First-principles data

We ran ωB97X-D3(BJ) on the transition state of the gas-phase reaction HCl + SiH3OSiOSiH3 → SiHCl(OSiH3)2 (singlet path; second reactant: a molecular model of a twofold Si, which is a silylene; surface modeled: silica) and found that its H···Cl separation in the bond undergoing cleavage is 1.61 Å, its bond order (Mayer) of the H–Cl bond undergoing cleavage is 0.39, its H-Si distance (forming bond) is 1.63 Å, its BO_Mayer(H–Si) of the forming bond is 0.57, its Si-Cl distance (forming bond) is 2.66 Å and its BO_Mayer(Si–Cl) of the forming bond is 0.51. When the gas-phase protonolysis TS for SiCl(CH3)3 + CH3OH → Si(CH3)3(OCH3) + HCl (reaction path with spin multiplicity 1) is calculated with ωB97X-D3(BJ), the H-Cl distance (forming bond) is 1.98 Å and the BO_Mayer(H–Cl) of the forming bond is 0.17. When the gas-phase protonolysis TS for WOCl4 + HCOOH → WO(HCOO)Cl3 + HCl (reaction path with spin multiplicity 1) is calculated with ωB97X-D3(BJ), the H-Cl distance (forming bond) is 1.29 Å and the BO_Mayer(H–Cl) of the forming bond is 0.96. We ran ωB97X-D3(BJ) on the reactant complex of the gas-phase reaction HfCpCl3 + SiF(OH)(OSiH3)2 → Hf(OSiF(OSiH3)2)CpCl2 + HCl (singlet; second reactant: a molecular model of a silanol beside a fluoride; surface modeled: silica) and found that its H–Cl separation for the bond created by the reaction is 2.33 Å and its hydrogen-chlorine bond order from Mayer analysis for the bond that the reaction forms is 0.07. We ran ωB97X-V on the transition state (TS) for gas-phase formation of W(NHSi(NH2)3)Cl4 and HCl from WCl5 and Si(NH2)4 (doublet path, step 1 of 2; second reactant: a molecular model of an amino group; surface modeled: silicon nitride) (remark: another of the model's groups binds in the highest saddle, which may lie too low) and found that its H–Cl separation for the bond created by the reaction is 2.09 Å and its hydrogen-chlorine bond order from Mayer analysis for the bond that the reaction forms is 0.19. We ran ωB97X-D3(BJ) on the gas-phase abstraction VCl4 + H → VCl3 + HCl and found that its distance between the newly bonded H and Cl atoms in the second product is 1.28 Å and its MBO of the newly formed H–Cl bond in product 2 is 0.99. We ran ωB97X-D3(BJ) on the transition state for SiCl(CH3)3 + Si(OH)(NH2)3 → Si(CH3)3(OSi(NH2)3) + HCl in the gas phase (singlet path; second reactant: a molecular model of a silanol on nitride; surface modeled: silicon nitride) and found that its H-Cl distance (forming bond) is 2.16 Å and its BO_Mayer(H–Cl) of the forming bond is 0.09. We ran ωB97X-D3(BJ) on the transition state for the protolysis reaction WCl5 + (CH3)2NNH2 → W(CH3N(CH3)NH)Cl4 + HCl in the gas phase (on the doublet potential energy surface) and found that its H-Cl distance (forming bond) is 1.47 Å and its BO_Mayer(H–Cl) of the forming bond is 0.63.